Computed values

An O atom (bonded to 2 In, 1 Ga and 1 Zn; 3.04 Å from the defect) at an O vacancy with one H 4.0 Å away (charge -1; as H on metal; the missing O was bonded to 2 In and 1 Ga; the metals nearest to the vacant site are Zn at 1.7 Å, In at 2.0 Å, In at 2.5 Å, Zn at 3.0 Å and Ga at 3.5 Å) in a-InGaZnO₄ obtained at a quenching rate of 270 K ps⁻¹ was studied in HSE06 on r²SCAN geometries (remark: such values missed their lab check; a learned potential made the glass; it may ionize in a larger cell; metals trap two of the electrons, and in HSE06 such forms are almost never as stable as charge +1), where its quadrupole coupling C_Q of ¹⁷O equals 1.68 MHz. Within r²SCAN ΔSCF on r²SCAN+rVV10 geometries, a Si atom (in C6H18N3Si; bonded to 3 N, and to 2 Pd of the surface) of reacted SiH(NMe2)3 (split into C6H18N3Si (on Pd) and H (on Pd)) on bare Pd(111) (coverage 0.95 per nm²) (remark: not checked against measurements; other products may be lower) is found to have a core-level Si 2p3/2 binding-energy shift (relative to Si bonded to H and 3 N in gaseous SiH(NMe2)3, after adding the adsorbate-free surface's work function) of -0.03 eV, an initial-state part of the Si 2p3/2 shift (relative to Si bonded to H and 3 N in gaseous SiH(NMe2)3, after adding the adsorbate-free surface's work function) of 2.65 eV and a final-state (screening) part of the Si 2p3/2 shift (relative to Si bonded to H and 3 N in gaseous SiH(NMe2)3, after adding the adsorbate-free surface's work function) of -2.68 eV. Within r²SCAN on HSE06 geometries, Be_B in hexagonal boron nitride (at the measured lattice, charge 0, spin 1/2, about C2v symmetry, nucleus: N with 2 B at 1.41 Å and 1 Be at 1.54 Å, 2.69 Å from the atom with the most spin, mean of 2 alike) is found to have a quadrupole coupling eQVzz/h of ¹⁴N of -2.41 MHz and a net spin on the atom (in its Voronoi cell) of 0.067 electrons. Within r²SCAN molecular dynamics, the recoil ejection of HfF from the surface of initially bare monoclinic HfO2(-111), then modified (O replaced by 2 F: 1.5 per nm²) (kick along the outward normal to the group HfF as a whole with ligands that it shared with its neighbours, which has 6 Hf-O and 1 F-Hf bonds to the surface and whose Hf lies 1.93 Å below the highest atom, 1.31 nm² cell at 0 K, one trajectory after a recoil of 25.41 eV, the departing fragment being the kicked atoms with any ligands that hung on them, less any that have broken away) is found to have a rise of the departing fragment (at 10.3 fs) of 0.51 Å, a rise of the departing fragment (at 21.68 fs) of 1.03 Å, a rise of the departing fragment (at 33.74 fs) of 1.56 Å, a rise of the departing fragment (at 46.84 fs) of 2.08 Å, a rise of the departing fragment (at 59.18 fs) of 2.53 Å and a rise of the departing fragment (at 73.9 fs) of 3.02 Å. Within r2SCAN meta-GGA, Si on C's site next to a vacancy of C in 4H-SiC [P63mc] (on the hexagonal site of C and the quasi-cubic site of C, net spin 0 μB at charge 0 and 1 μB at charge -1) (remark: this method missed its lab check) is found to have a transition level above valence band (0/-1) of 2.28 eV and a transition level below conduction band (0/-1) of 0.33 eV. Within r2SCAN meta-GGA, an H atom (neighbours Zn at 1.58 Å (which has 3 O), Zn at 1.96 Å (4 O); nearest O at 2.61 and 2.62 Å) at interstitial H (charge -1; as H on metal; nearest metals Zn at 1.6 Å, Zn at 2.0 Å, Zn at 2.7 Å, Zn at 2.9 Å and Zn at 3.0 Å) in a-Ga-Zn-O (cation ratio Ga:Zn = 1:2) (remark: such values missed their lab check, which had only other elements; a learned potential made the glass; usually not the lowest form at this charge; includes a lasting rearrangement of the glass) is found to have a quadrupole coupling C_Q of ²H of 0.056 MHz and a field-gradient asymmetry η of 0.42. Within RPBE ΔSCF on r²SCAN+rVV10 geometries, a surface Ta atom (bonded to 3 N, and to O and C of the adsorbate; level with the adsorbate-free surface's top heavy atom; Ta-N 2.22 to 2.26 Å, Ta-adsorbate O 2.22 Å, Ta-adsorbate C 2.25 Å) beside reacted acetic acid (split into C2H3O (on Ta), O (on Ta) and H (on Ta)) on bare θ-TaN(0001), ending in Ta (coverage 1.12 × 10¹⁴ cm⁻²) (remark: its lab check passed, but had no case like this; the surface is metastable, as it has a lower form; its calibration, in a metal, may not carry over; other products may be lower) is found to have a core-level Ta 4f7/2 binding energy (from the Fermi level, calibrated to one measured line) of 22.81 eV. Within TASK on r²SCAN geometries, Si-doped Zn₂SnO₄ (P₄₁₂₂), 6.25% Si_Zn, 1.5×10²¹ cm⁻³ (uncharged dopants in a regular array, each next to 4 oxygen atoms, r2SCAN lattice as before doping, point symmetry 2 at the dopant, SOC ignored) (remark: not checked against measurements; another form is close in energy, and other methods may prefer it) is found to have a Fermi level above the conduction band edge (undoped host with as many electrons in jellium) of 1.841 eV. Within PBEsol on rescaled r²SCAN geometries, a free-standing 0.42 nm thick (10-11) film of Re [P63/mmc] (4 atomic layers, both faces Re-terminated and cut 0.35 Å above the next layer) is found to have a density of states at the Fermi level of 1.25 states/(eV atom). Within ωB97M-V/SMD//B3LYP-D4, acid hydrolysis of the Si–O bond in the SiO₂ cluster model Si(OH)₂F-OSi(OH)₃ by aqueous H₃O⁺ (no added explicit water, 1 mol L⁻¹ etchant, associative reaction path) (remark: this method missed its lab check; the change with temperature is unreliable; with so few waters the barrier may be far off) is found to have a Gibbs energy barrier at 80 °C (largest rise from the reactants or any minimum reached first) of 93.2 kJ/mol, a log10 of the Eyring rate per bond in s⁻¹ (80 °C, 1 mol/L of etchant) of -0.9, a Gibbs energy barrier at 160 °C (largest rise from the reactants or any minimum reached first) of 103.8 kJ/mol and a log10 of the Eyring rate per bond in s⁻¹ (160 °C, 1 mol/L of etchant) of 0.4. The reaction Si-O + CH3OH → Si-OCH3 + H-O of one molecule with one Si-O bond in glassy HfSiO₄ (averaged over 3 representative bonds) was studied in r²SCAN+rVV10 (remark: barely checked against measurements; a learned potential made the glass; probably about 0.2 eV too low, to judge by coupled cluster on molecules; the search is unsure in glasses with a metal; at some sites the attacked bond doesn't fully break; at some sites a higher saddle may lie on the way; at some sites it includes the molecule's move from another atom, where it may react more easily), where its activation barrier (from the molecule's lowest state beside the bond) equals 1.62 eV. Within RPBE on r²SCAN+rVV10 geometries, a shorted capacitor of polar (Pca21) Hf0.5Zr0.5O2 (001) between Ti-ended TiN(111) electrodes (8 cation planes thick, ordered alloy, rock-salt TiN strained to fit the film, abrupt single-domain model, polarization counted from cubic fluorite, with Mo in place of the metal of the electrode's first plane at its top interface, polarized toward the top interface) (remark: the same calculation in HSE06 missed its lab check) is found to have an electron barrier (interface that the polarization points away from) of 0.86 eV, an electron barrier (interface that the polarization points toward) of 1.77 eV, a hole barrier (interface that the polarization points away from) of 3.31 eV and a hole barrier (interface that the polarization points toward) of 2.40 eV.